[HSE06] Ga4PSb3 (R3m, #160): volume = 26.7 Å³ per atom